First-principles data

amorphous SiO2 film surface with an areal OH density of 4.1/nm², dimethylbis(methylcyclopentadienyl)hafnium adsorbed on a full inhibitor layer of (dimethylamino)trimethylsilane (bound by SiMe3(NMe2) + H* → SiC3H9* + C2H7N; 2.8 per nm²), 1.45 nm² supercell
functional: r2SCAN+rVV10
remark: not checked against measurements; one patch of a glass that a learned potential made; the slab has a lower form
molecular adsorption energy (negative if bound): -0.63 eV